Computed values

Within r2SCAN+U, Np2CdLiO8 [Cmm2] is found to have an electron occupation of the 2p subshell per oxygen atom of 4.5 and a VBM-referenced center of mass of the occupied O 2p partial DOS of -2.45 eV.
Within r2SCAN meta-GGA, Pd2IrRuLa8 [P2/m] is found to have an electron occupation of the 5d subshell per lanthanum atom of 2.1, a La 5d-band center vs. E_F (occupied states) of -1.70 eV, an electron occupation of the 4f subshell per lanthanum atom of 0.2, a La 4f-band center vs. E_F (occupied states) of -2.05 eV, an electron occupation of the 4d subshell per ruthenium atom of 7.4 and a Ru 4d-band center vs. E_F (occupied states) of -2.19 eV.